Crystal & Space group & System & Functional & Remark & Result \\
\hline
fluorinated α-Al$_2$O$_3$(0001) with 10.2 F/nm² & - & top Al atom (originally bonded to 3 F and 3 O) carrying 3 OCH3 (the surface has 3 F fewer), on a reconstructed surface, cell area 1.37 nm² & r²SCAN+rVV10 & the surface has many rebuilt forms, and lower ones may exist & outward displacement of the Al atom 0.08 Å \\
platinum dialuminide (PtAl$_2$) & Fm-3m & Zn dopant on a Pt site & optB86b-vdW on r²SCAN geometries & not checked against measurements & heat of solution of zinc (references: bulk Zn and bulk Pt) 2.42 eV \\
a-InGaZnO (In:Ga:Zn = 10:1:1) & - & Zn atom (bonded to 5 O; 2.63 Å from the defect) at an O vacancy holding one H (charge -1; as H on metal; the missing O was bonded to 4 In; nearest metals In at 2.0 Å, In at 2.4 Å, Zn at 2.6 Å, In at 2.8 Å and In at 2.8 Å) & r2SCAN & such values missed their lab check; a learned potential made the glass; it may ionize in a larger cell; metals trap two of the electrons, and in HSE06 such forms are almost never as stable as charge +1; includes a lasting rearrangement of the glass & zinc-67 quadrupolar coupling C_Q 16.0 MHz; electric field gradient asymmetry parameter 0.58 \\
a-InGaZnO (In:Ga:Zn = 1:3:6) & - & Zn atom (bonded to 4 O at 1.94 to 2.10 Å), defect-free, melt-quenched sample 6 & HSE06 on r²SCAN geometries & such values missed their lab check; a learned potential made the glass; the sign means little, as η is near 1 & zinc-67 quadrupolar coupling C_Q -15.0 MHz \\
the aqueous cleavage of the Zr-O bond of Zr(OH)2F-OZr(OH)3 (a cluster model of ZrO2) by H3PO4 & - & 3 further explicit waters, etchant at 1 mol/L, a path on which the metal first binds the new group & r²SCAN-D4/SMD//B3LYP-D4 & this method missed its lab check; includes the metal's uptake of water; the metal may hold too few waters; forms with a further bridge, which can be much lower, were left out & Gibbs free energy of the product complex relative to the separated reactants at 25 °C -109.1 kJ mol⁻¹ \\
silicon-I & - & Zn–Ni complex ($\mathrm{Zn_{Si}}$–$\mathrm{Ni_{i}}$), charge -1, spin 1/2, about Cs symmetry, nucleus: Si with 4 Si at 2.36 Å, 8.01 Å from the atom with the most spin, mean of 2 alike & r²SCAN on HSE06 geometries & - & N↑ − N↓ in the atom's Voronoi cell 0.013 electrons \\
bare θ-TaN(0001), ending in Ta & - & surface Ta atom (bonded to 3 N, and to Cl of the adsorbate; level with the adsorbate-free surface's top heavy atom; one of 2 alike) beside reacted SiMe3Cl (split into C2H6Si (on Ta), CH3 (on Ta) and Cl (on Ta)), adsorption density 1.12 nm⁻² & RPBE ΔSCF on r²SCAN+rVV10 geometries & its lab check passed, but had no case like this; the surface is metastable, as it has a lower form; other products may be lower & XPS chemical shift of Ta 4f7/2 from the substrate component -0.68 eV \\
bixbyite In2O3 & Ia-3 & Ga on In's site next to Zn on In's site, charge -1, on the In site with 6 O at 2.18 Å and the In site with 6 O at 2.13 to 2.23 Å, atom: Zn with 6 O at 2.07 to 2.30 Å, part of the defect & r²SCAN ΔSCF & such values missed their lab check, which had only other elements & ΔE$_B$(Zn 2p) relative to Zn_In (q = -1) 0.11 eV; initial-state term of ΔE$_B$(Zn 2p) (reference: Zn on the In site, defect charge -1) 0.12 eV; Zn 2p XPS shift due to final-state effects (referenced to zinc substituting for indium in the -1 charge state) -0.01 eV \\
Mn at the Σ9 symmetric tilt GB in fcc Ir with boundary plane (114) and tilt axis [1-10] & - & occupying Ir lattice sites, 3.19 solutes per nm² & LDA + Landauer transport & the same calculation in r2SCAN missed its lab check on pure metals' clean boundaries; a lower structure may exist; what a magnetic solute adds depends strongly on the functional; may not be converged & spin-resolved specific resistance (spin up) 1.22 fΩ m²; spin-resolved specific resistance (spin down) 1.25 fΩ m² \\
Si dangling bond (backed by two O and one Si) with added F near the interface of SiO2 on Si(001) (model 2) & - & a-SiO$_2$ side of interface 1, d = 0.9 Å & HISS & one site in one model; shallow levels aren't counted; a lower structure may be missing & stable defect charge state q from VBM to CBM of Si 0.00 e \\
germanium (Ge) & Fd-3m & ordered alloy with Al substituting for 1 of 16 Ge atoms, F-43m Ge$_{15}$Al cell, zero net charge, [111] tensile loading, transverse and shear stresses relaxed & r2SCAN & - & strain energy at 15% tensile strain 171.3 meV per atom; strain energy at 17.5% tensile strain 221.9 meV per atom; strain energy at 18.6% tensile strain 244.5 meV per atom; strain energy at 20% tensile strain 273.4 meV per atom; strain energy at 22.5% tensile strain 323.1 meV per atom \\
amorphous In-Ga-O with In:Ga = 1:1 & - & O atom (bonded to 1 In and 2 Ga; 3.45 Å from the defect) at an O vacancy holding two H (charge 0; as two H on metals; the missing O was bonded to 2 In and 2 Ga; nearest metals Ga at 2.2 Å, Ga at 2.2 Å, In at 2.3 Å, In at 2.8 Å and In at 3.4 Å) & LAK on r²SCAN geometries & such values missed their lab check; a learned potential made the glass & C_Q(¹⁷O) 5.09 MHz \\
silicon carbide (SiC) & F-43m & hydrogen interstitial at the Si-core 30-degree Shockley partial, Burgers vector 1/6⟨112⟩, line along ⟨110⟩, glide plane (111), core structure: glide set, with its core atoms paired along the line, one defect per 12.3 Å of line & r2SCAN & - & nearest-neighbor distance of H in bulk, q = +1 1.11 Å; q_Löwdin(H), bulk, defect charge +1 0.27 e \\
centrosymmetric orthorhombic (Pbcn) HfO$_2$ with Sr dopants on 3.12% and Nb dopants on 6.25% of the metal sites & - & cell and ions relaxed to zero stress, single Hf$_{29}$Nb$_2$SrO$_{64}$ SQS cell & r²SCAN+rVV10 & not checked against measurements & total energy relative to the ferroelectric orthorhombic phase (Pca21) 59.9 meV per formula unit \\
the reaction NiCp(NO)* → Ni(NO)* + (Cp)* on Ni-terminated δ-Ni2Si(100) (axes b < a < c) precovered with 3.8 Cl per nm² & - & 1.05 nm² cell & RPBE//rev-vdW-DF2 & the layer rearranges into a higher form than its reference, and a lower one may exist; an adsorbate's ring lies on the surface, and has nearly left its metal; the barrier may be too high, as the path starts above the reactants' lowest state & transition-state energy relative to the adsorbed reactant 1.03 eV \\
F diffusion along the Σ13 (31-40)[0001] symmetric tilt grain boundary in hcp Ru & - & - & RPBE & the same calculation in r2SCAN missed its lab check & solute segregation energy from the preferred site in bulk ruthenium (negative for binding) -1.74 eV \\
amorphous InGaZnO4 & - & O atom (bonded to 2 In and 2 Zn; 2.69 Å from the defect) at an O vacancy with one H 2.3 Å away (charge -1; as H on metal; the missing O was bonded to 1 In and 2 Ga; the metals nearest to the vacant site are Ga at 1.5 Å, Zn at 1.6 Å, Zn at 2.3 Å, Ga at 2.5 Å and Ga at 3.0 Å) & r2SCAN & such values missed their lab check; a learned potential made the glass; metals trap two of the electrons, and in HSE06 such forms are almost never as stable as charge +1 & C_Q(¹⁷O) 2.49 MHz; electric field gradient asymmetry parameter 0.76 \\
bare Cu(111) & - & one impact of a neutral 25 eV Kr atom, incident along the normal, aimed at a point 0.1 Å from the highest Cu atom, on a line that passes 0.10 Å from Cu at the top and 1.36 Å from Cu 2.1 Å below the top, slab at 0 K, depths below the host's highest atom, negative above it & r²SCAN molecular dynamics & one trajectory, not a mean & ΔE$_{pot}$ at 1.3 fs -0.04 eV; ΔE$_{pot}$ at 9.8 fs -0.05 eV; ΔE$_{pot}$ at 18.4 fs 0.09 eV; ΔE$_{pot}$ at 27.1 fs 1.17 eV; ΔE$_{pot}$ at 36.4 fs 10.00 eV; ΔE$_{pot}$ at 38.7 fs 12.20 eV \\
intermediate in the aqueous cleavage of the Si-H bond of Si-H on the dimer of a nine-atom cage cut from Si(100) and capped with H (a cluster model of silicon) by F⁻ & - & 3 further explicit waters, etchant at 1 mol/L, associative path; at this point: adduct & ωB97M-V/SMD//B3LYP-D4 & - & WBI of the Si–H bond to the leaving group 0.90; IAO partial charge of the central Si 0.37 e; charge of the departing H atom in the intrinsic atomic orbital basis -0.14 e; Wiberg bond index of the newly formed Si–F bond 0.25 \\
GaN (wurtzite), Li content 4.17% and Ta content 4.17% of cation sites & - & cell and ions relaxed to zero stress, single Ga$_{44}$Li$_2$Ta$_2$N$_{48}$ SQS cell & PBEsol & not checked against measurements & c-axis longitudinal speed of sound under open-circuit conditions 7.46 km s⁻¹ \\
zirconium silicate (ZrSiO$_4$) & I4$_1$/amd & La–P complex ($\mathrm{La_{Zr}}$–$\mathrm{P_{Si}}$), lowest formation energy configuration for each q & HSE06 & not checked against measurements & formation energy change ΔE$_{form}$ of the defect in charge state 0 for a -1.5% hydrostatic change in cell volume 333 meV; formation energy change ΔE$_{form}$ of the defect in charge state 0 for a +1.5% hydrostatic change in cell volume -327 meV; formation energy at -2% (001) biaxial strain relative to the unstrained crystal, q = 0 705 meV; formation energy at +2% (001) biaxial strain relative to the unstrained crystal, q = 0 -645 meV; change in defect formation energy at -1% strain under uniaxial stress along [100] for charge state 0, most favorable orientation 163 meV; change in defect formation energy at +1% strain under uniaxial stress along [100] for charge state 0, most favorable orientation -163 meV \\
S-decorated V_O near the interface of HfO$_2$/SiO$_2$/Si(001) & - & 0.1 Å into the amorphous SiO$_2$ from interface 1, the upper (001) face of silicon against SiO$_2$ & HISS & one site in one model; includes a wider rearrangement of the stack; not checked against measurements & E$_{bind}$ of S (isolated-atom reference, positive = stable against loss of the atom), same charge 0 with and without the atom 3.77 eV; E$_b$ vs. free S atom (E$_F$ = E$_V$ of Si, positive if bound) 3.77 eV; binding energy referenced to a single S atom in vacuum (Fermi level midway between the Si VBM and CBM, positive for exothermic binding) 3.77 eV; BE relative to gas-phase atomic S (E$_C$ − E$_F$ = 0 in Si, positive = favorable binding) 3.77 eV \\
Si dangling bond back-bonded to three Si atoms near the HfO$_2$/Si(001) interface & - & 0.7 Å into the Si from interface 2, the lower (001) face of Si against HfO2, total charge 0, reaction: Si-F + H2O → Si-OH + HF & r2SCAN & one path at one site in one model; an end point may not be fully relaxed; the path dips below its end; not checked against measurements & energy of the final state with respect to the neutral passivated site alone and a free H$_2$O molecule -0.47 eV \\
amorphous SiO$_2$ surface with 4.1 OH groups per nm² & - & band of the Si-O stretch of OH bonded to Si (the higher in wavenumber of 2 such; 2 modes per cell) at the reacting site after the step O-H* + SiMe3(NMe2) → O-SiMe2(NMe2)* + CH4, 1.5 nm² surface cell & r²SCAN+rVV10 & one small patch, and a learned potential made the glass; the product may have lower forms & average length of the bonds undergoing the stretching vibration 1.605 Å \\
gaseous Ti(NEt2)4 & - & name: tetrakis(diethylamido)titanium & ωB97M-V//ωB97X-D3(BJ) & - & contribution of nitrogen 2p atomic orbitals to the molecular orbital that loses an electron on vertical ionization 73 %; contribution of hydrogen 1s atomic orbitals to the molecular orbital that loses an electron on vertical ionization 12 %; contribution of carbon 2p atomic orbitals to the molecular orbital that loses an electron on vertical ionization 7 %; contribution of titanium 3d atomic orbitals to the molecular orbital that loses an electron on vertical ionization 6 %; r$_{rms}$ (ionized orbital, vertical ionization) 2.0 Å \\
zinc-blende ZnS & F-43m & Na on Zn's site next to interstitial H, charge 0, atom: Zn with 4 S at 2.28 to 2.40 Å and 1 Na at 2.84 Å, 2.8 Å from the defect & r²SCAN ΔSCF & such values missed their lab check, which had only other elements & Zn 2p core-level binding energy shift from the defect-free crystal 0.03 eV; initial-state Zn 2p binding-energy shift with respect to the pristine crystal 0.05 eV; final-state relaxation contribution to the Zn 2p BE shift from the perfect-lattice value -0.02 eV \\
Si$_{0.5}$Ge$_{0.5}$(100) dimer row with OH on Si and H on Ge in every dimer, alternating side to side & - & band of the antisymmetric deformation of CH3 bonded to N (12 modes per cell) at the reacting site after the step O-H* + Hf(NMe2)4 → O-Hf(NMe2)3* + HNMe2, 1.2 nm² surface cell & r²SCAN+rVV10 & one random arrangement of the alloy; the product may have lower forms & intensity-weighted average harmonic wavenumber 1476 cm⁻¹; harmonic band position after H → D exchange 1062 cm⁻¹ \\
hexagonal La2O3 & P-3m1 & Sn on La's site, net spin 0 μB at charge +1 and 1 μB at charge 0, in a metastable form at charge 0 & HISS & one charge is never the lowest (negative U); one vibration describes it poorly; the host also self-traps holes; such values missed their lab check & PL FWHM (0 K, hole capture, initial charge 0) 0.42 eV \\
amorphous Ga-Zn-O with Ga:Zn = 1:2 & - & O atom (bonded to 1 Ga and 2 Zn at 1.79 to 1.97 Å), defect-free, melt-quenched sample 3 & HSE06 on r²SCAN geometries & such values missed their lab check; a learned potential made the glass & C_Q(¹⁷O) 3.44 MHz \\
(Ge2O)≡P in place of (Ge2O)≡Ge• near the GeO$_2$/Ge(001) interface & - & 0.8 Å deep in Ge, measured from interface 1 & HSE06 & one site in one model; shallow levels aren't counted & stable defect charge state q from VBM to CBM of Ge 0.00 e \\
thermal ALD of TiSi2 on Si/Ti-terminated C54-TiSi2(131) (axes a < b < c) from Ti(N(CH3)2)4, then SiH4, then H2 & - & doses: 10 Pa for 2 s then 100 Pa for 10 s then 100 Pa for 10 s, with 5 s purges & a mean-field microkinetic model on rev-vdW-DF2 (worse than guessing on published processes) & this model missed its lab check; the model has no sink for the precursor's carbon, so any that stays limits growth; saturation is unsure, as dense layers rebuild the surface; rests on which adsorbates are assumed to crowd each other; the precursor may go on decomposing, so the real window may end far lower; the film may be impure & T$_{low}$ of the atomic layer deposition window, scanned from 50 to 400 °C 375 °C \\
a-InGaZnO (In:Ga:Zn = 1:4:1) & - & Zn atom (with a share of the trapped electrons; neighbours O at 1.92, 1.99 and 2.04 Å; nearest metal Zn at 2.51 Å; 1.68 Å from the defect) at an O vacancy (charge 0; the missing O was bonded to 1 In, 1 Ga and 2 Zn; nearest metals Zn at 1.7 Å, In at 1.7 Å, Zn at 1.8 Å, Ga at 2.4 Å and Ga at 3.6 Å) & r2SCAN & a learned potential made the glass & s-electron gain inside the atomic sphere vs. the same atom with no defect 0.06 \\